[r2SCAN+SOC] tetragonal MoCo4Al5 in P4/mmm: computed VBM–CBM gap = 0.00 eV
[rSCAN] orthorhombic ordered Mg0.75Zn0.25O in Pmmm: computed VBM–CBM gap = 3.78 eV
[SOGGA11-X] triclinic ZrICl in P-1: computed VBM–CBM gap = 2.49 eV
[DFT-PBEsol] rhombohedral HfTi2Cr2N5 in R3m, (10-10) biaxial strain, ε = -2.4%: computed VBM–CBM gap = 0.00 eV
[TASK] V5Se2S2 in C2/m: computed VBM–CBM gap = 0.00 eV
[PBEsol+DMFT] Nb2RuCo3Si4 in P-4m2, at 15 GPa: computed VBM–CBM gap = 0.00 eV
[DFT-PBEsol] NiAu in Pm-3m: computed VBM–CBM gap = 0.00 eV
[DFT-HSE06] In4AlP3Sb2 in I-4m2: computed VBM–CBM gap = 0.93 eV